{"compound": "non-crystalline In–Ga–Zn oxide with [In]:[Ga]:[Zn] = 5:1:3", "system": "O atom (bonded to 2 In and 2 Zn at 2.06 to 2.14 Å), sample 4, generated by quenching, no defect introduced", "method": "DFT (r2SCAN)", "remark": "such values missed their lab check; a learned potential made the glass", "quadrupole coupling C_Q of ¹⁷O [MHz]": -1.73, "field-gradient asymmetry η": 0.86}
{"compound": "MeSH adsorbed on TiN(111), with a full layer of O in the places of the next N", "system": "molecular adsorption, coverage 1.08 nm⁻²", "method": "RPBE", "remark": "not checked against measurements; the slab relaxes otherwise than in r2SCAN+rVV10; an idealized termination", "adsorption energy (negative if bound) [eV]": -0.04}
{"compound": "gas-phase dissociative ionization e⁻ + SiCl2(NCMe) → SiCl2 + MeCN⁺ + 2 e⁻", "system": "NCMe: acetonitrile", "method": "PBE0-D3(BJ)//ωB97X-D3(BJ)", "remark": "not checked against measurements", "thermochemical threshold energy at 0 K [eV]": 12.30}
{"compound": "gas-phase reaction WF3(OH)3 → WF3(OH)2 + OH", "method": "a collision-limit estimate on ωB97M-V//PBE0-D3(BJ)", "remark": "not checked against measurements", "log10 of an upper bound on the high-pressure rate constant in s⁻¹ (200 °C)": -19.7, "log10 of an upper bound on the high-pressure rate constant in s⁻¹ (300 °C)": -13.1, "log10 of an upper bound on the high-pressure rate constant in s⁻¹ (400 °C)": -8.4}
{"compound": "a-Al2O3", "system": "reaction Al-O + H2S → Al-SH + H-O of one molecule with one Al-O bond, for one representative 1.75 Å Al–O bond, attacked Al coordinated by 4 O, leaving O by 3 Al, at 123° and 132° to the breaking bond", "method": "transition-state theory on r2SCAN+rVV10", "remark": "not checked against measurements; a learned potential made the glass; other bonds change too; the search is unsure in glasses with a metal; includes the molecule's move from another atom, where it may react more easily; the attacked bond doesn't fully break; no tunnelling or back reaction", "log10 of the rate constant in s⁻¹ (once the molecule is beside the bond, 400 °C)": -1.2, "log10 of the rate constant in s⁻¹ (once the molecule is beside the bond, 900 °C)": 5.0}
{"compound": "amorphous HfO2 film on amorphous Al2O3", "system": "model's 2 O atoms bonded to two Hf in the amorphous HfO2 in a stack", "method": "PBEsol on HSE06 geometries", "remark": "atoms' shifts narrowly missed their lab check; one small model of the interface", "mean initial-state O 1s binding-energy shift (relative to the mean line inside the amorphous HfO2) [eV]": -0.54, "lowest initial-state O 1s binding-energy shift (relative to the mean line inside the amorphous HfO2) [eV]": -0.59, "highest initial-state O 1s binding-energy shift (relative to the mean line inside the amorphous HfO2) [eV]": -0.48}
{"compound": "Y in place of Zr paired with a vacancy of O at the 180° domain wall on (100) in polar orthorhombic (Pca21) ZrO2", "system": "with the tetragonal pattern kept and the polar layers in register, charge +1, defect at (0, 0, 0) and (0.25, -0.25, 0.25) of the non-polar parent's cell, 3-fold O site, one defect per 51 Å² of wall", "method": "r2SCAN+rVV10", "remark": "the defect changes its form as the wall passes", "shortest bond of Y (at its best place at the wall) [Å]": 2.21, "Bader charge of Y (at its best place at the wall) [e]": 2.24, "shortest bond of Y (in its preferred domain) [Å]": 2.11, "Bader charge of Y (in its preferred domain) [e]": 2.22}
{"compound": "Mg", "space_group": "#139", "method": "r2SCAN+SOC", "remark": "not checked against measurements; the lattice has imaginary phonons at 295 K in one or more functionals", "ballistic conductance per area (across the (001) plane) [×10¹⁵ S/m²]": 0.921, "ballistic conductance per area (across the (100) plane) [×10¹⁵ S/m²]": 0.917, "ballistic conductance per area (across the (110) plane) [×10¹⁵ S/m²]": 0.919, "ballistic conductance per area (across the (101) plane) [×10¹⁵ S/m²]": 0.918, "ballistic conductance per area (across the (111) plane) [×10¹⁵ S/m²]": 0.919, "ballistic conductance per area (mean over all planes) [×10¹⁵ S/m²]": 0.916}
{"compound": "amorphous SiO2 with 4.1 OH per nm²", "system": "etch step (*O)Si(OH)3 + HCOOH(g) → *OH + Si(OCHO)(OH)3(g) (HCOOH breaking the last Si-O back bond; once the site has reacted with 2 H2O), at the Si that starts bonded to O at 1.61, O at 1.61, O at 1.63 and O at 1.65 Å, whose 1.63 Å bond breaks, 1.45 nm² cell", "method": "r2SCAN+rVV10", "remark": "one patch of a glass that a learned potential made; one site of one small amorphous model; the surface is metastable, as it has a lower form", "highest occupied level of the slab (after the step, with any gaseous product gone, relative to vacuum) [eV]": -7.99, "lowest unoccupied level of the slab (after the step, with any gaseous product gone, relative to vacuum) [eV]": -1.53, "change in the cell's outward dipole (after the step, with any gaseous product gone, from the surface before the step) [e Å]": 0.16}
{"compound": "amorphous InZnO_x (In/Zn = 1/1)", "system": "O atom (bonded to 2 In and 2 Zn; 2.84 Å from the defect) at an O vacancy holding one H (charge +1; as H on metal; the missing O was bonded to 1 In and 3 Zn; nearest metals Zn at 1.9 Å, In at 1.9 Å, Zn at 2.1 Å, Zn at 2.6 Å and Zn at 3.3 Å)", "method": "HSE06 on r2SCAN geometries", "remark": "such values missed their lab check; a learned potential made the glass", "quadrupole coupling C_Q of ¹⁷O [MHz]": -2.90}
{"compound": "wurtzite AlN with Be on 8.33% of the cation sites and Hf on 8.33% of the cation sites", "system": "stress-free, one quasi-random Al40Be4Hf4N48 cell", "method": "DFT (LDA)", "remark": "the same calculation in r2SCAN+rVV10 missed its lab check", "electromechanical coupling kt² [%]": 12.3}
{"compound": "SnCuMg", "space_group": "#216", "method": "DFT-PBEsol", "remark": "not checked against measurements", "squared Drude plasma energy [eV²]": 49.9}
{"compound": "non-crystalline In–Ga–Zn oxide with [In]:[Ga]:[Zn] = 3:1:2", "system": "O atom (bonded to 1 In, 1 Ga and 1 Zn at 1.89 to 2.10 Å) (the lower in coupling of 2 such), sample 5, generated by quenching, no defect introduced", "method": "LAK on r2SCAN geometries", "remark": "such values missed their lab check; a learned potential made the glass", "quadrupole coupling C_Q of ¹⁷O [MHz]": -3.95}
{"compound": "gaseous Mo(CO)4(PH3)", "system": "name: tetracarbonyl(phosphine)molybdenum", "method": "ωB97M-V//ωB97X-D3(BJ)", "C 2p share of the extra electron's orbital in the relaxed anion [%]": 38, "Mo 4d share of the extra electron's orbital in the relaxed anion [%]": 22, "O 2p share of the extra electron's orbital in the relaxed anion [%]": 15, "Mo 5s share of the extra electron's orbital in the relaxed anion [%]": 5, "share of the extra electron's orbital in the relaxed anion that lies outside the free atoms' occupied shells [%]": 8, "root-mean-square radius of the extra electron's orbital in the relaxed anion [Å]": 2.2}
{"compound": "bare Ru(0001) surface relative to amorphous Al2O3 with 7.2 OH nm⁻²", "system": "initial uptake of tricarbonyl(1,3-cyclohexadiene)ruthenium with no inhibitor, P_prec = 10 Pa", "method": "transition-state theory on r2SCAN+rVV10 (no better than guessing on published processes)", "remark": "this method missed its lab check on sticking probabilities; first steps on ideal surfaces, not a film's selectivity; one patch of a glass that a learned potential made; the slab has a lower form; this approach missed its lab check on selectivity; uptake on Ru(0001) may be too high", "log10 of the uptake rate on Ru(0001) over that on Al2O3 (150 °C)": 12.7, "log10 of the uptake rate on Ru(0001) over that on Al2O3 (250 °C)": 11.2, "log10 of the uptake rate on Ru(0001) over that on Al2O3 (350 °C)": 10.2}
{"compound": "gas-phase negative-ion formation process SnS + e⁻ → S + Sn⁻", "method": "ωB97M-V//ωB97X-D3(BJ)", "remark": "not checked against measurements", "thermochemical threshold energy at 0 K [eV]": 3.67}
{"compound": "Ag_i in amorphous Ti35Al15N50", "system": "relaxed from the largest voids, site-averaged", "method": "DFT (r2SCAN)", "remark": "a learned potential made the glass", "Bader charge of Ag (at the easiest hop's saddle) [e]": 0.00, "Bader volume of Ag (at the easiest hop's saddle) [Å³]": 18.1, "magnetic moment of Ag (at the easiest hop's saddle) [μB]": 0.0, "distance from Ag to its nearest atom (at the easiest hop's saddle) [Å]": 2.25}
{"compound": "non-crystalline In–Ga–Zn oxide with [In]:[Ga]:[Zn] = 10:1:1", "system": "O atom (neighbours In at 2.14 Å (which has 5 O), In at 2.17 Å (5 O), In at 2.22 Å (5 O), In at 2.31 Å (6 O); 2.76 Å from the defect) at an O vacancy holding one H (charge +1; as H on metal; the missing O was bonded to 2 In and 1 Ga; nearest metals Ga at 2.0 Å, In at 2.4 Å, In at 2.7 Å, In at 3.1 Å and In at 3.3 Å)", "method": "DFT (r2SCAN)", "remark": "not checked against measurements; a learned potential made the glass; without the cell's charged background, about 0.2 eV higher per unit of positive charge; with the core hole its sign may differ", "initial-state O 1s binding-energy shift (relative to its element's mean in the defect-free film) [eV]": 0.34, "initial-state O 1s binding-energy shift (relative to the same atom without the defect) [eV]": 0.32}
{"compound": "O in place of one Ni atom 3.3 Å below the Ni/Si-terminated NiSi(010) surface", "system": "axes b < a < c, O relaxes off the site", "method": "r2SCAN+rVV10 on rescaled rev-vdW-DF2 geometries", "remark": "the same calculation in rev-vdW-DF2 missed its lab check on pure metals", "substitution energy (O taken from gaseous H2O minus H2, Ni returned to ferromagnetic solid Ni) [eV]": 2.16, "segregation energy (from the like site 5.0 Å deep, negative if this site is favored) [eV]": -0.19}
{"compound": "gas-phase dissociative electron attachment e⁻ + Hf(MeCp)Me → HfMe + MeCp⁻", "method": "r2SCAN-D4//ωB97X-D3(BJ)", "remark": "not checked against measurements", "thermochemical threshold energy at 0 K [eV]": 2.78}
{"compound": "substitutional fluorine impurity (F_O) in an amorphous oxide of In and Zn in the atomic ratio 1:2", "system": "q = +1, μ3-fluoride, Zn–F = 2.15 Å, In–F = 2.18 and 2.21 Å", "method": "DFT (r2SCAN)", "remark": "a learned potential made the glass", "highest harmonic wavenumber of the defect's atoms, with the host held [cm-1]": 377, "Bader charge of that F [e]": -0.80}
{"compound": "otherwise H-passivated Si(001)-(2×1) surface", "system": "band of the Si-H stretch of SiH bonded to Cl and two Si (one mode per cell) at the reacting site before the step Cl* + H* → HCl(g) (with one atom from each of two neighbouring top atoms that aren't dimerised (SiH-Cl and GeH-H); each site atom also has an outer H), in-plane cell area of 2.4 nm²", "method": "DFT-PBEsol", "harmonic wavenumber [cm-1]": 2056}
{"compound": "the reaction Ta(HN(CH3)2)(N(CH3)2)(NH2)* → Ta(N(CH3)2)(NH2)* + HN(CH3)2* on N-terminated ε-TaN(10-11)", "method": "r2SCAN+rVV10//rev-vdW-DF2", "remark": "the same calculation in rev-vdW-DF2 missed its lab check", "activation barrier from the adsorbed reactant [eV]": 0.81}
{"compound": "the gas-phase dissociative electron attachment e⁻ + CH2CHO → CHCHO + H⁻", "system": "parent molecule: vinoxy radical", "method": "CCSD(T)//ωB97X-D3(BJ)", "remark": "not checked against measurements; a species has a lower, rearranged form", "thermochemical threshold energy at 0 K [eV]": 3.96}